Computed values

| compound | symmetry | system | method | remark | result |
|---|---|---|---|---|---|
| LaNi3Zn2 | Cmcm, #63 | - | MACE-MPA-0 (machine-learned potential) | - | volume 17 Å³/atom |
| Pt3Ni7 | Pmm2, #25 | - | r2SCAN | - | magnetic moment 0.7 μB/atom |
| CdHgO2 | R-3m | - | LDA | - | formation energy -0.9 eV/atom |
| Ba2P7Br | P2_1/m, #11 | - | PBE0 | - | calculated widest gap near the Fermi level 3.174 eV; calculated gap between filled and empty levels 3.174 eV |
| TiRu2Pt2Al3 | P4mm, #99 | (110)-oriented surface, 10.9 Å thick film | r2SCAN | - | density of states within about 0.2 eV of the Fermi level 0.421 states/eV per atom |
| Ga4Al3P4As3 | Cm | neutral P-on-As antisite (next to 2 Al and 2 Ga), 42-atom cell | HSE06 | - | calculated widest gap near the Fermi level 2.134 eV; calculated gap between filled and empty levels 2.134 eV |
| Li6Zn5Sn | Immm | - | AM05 | doubtful: it relaxed to a cell whose proportions differ from the given one's by over 8% | density of states within about 0.4 eV of the Fermi level 0.264 states/eV per atom |
| Ni6Zn2C | Fm-3m, #225 | (111)-oriented surface, 8.3 Å thick film | PBEsol | - | work function 5.3 eV |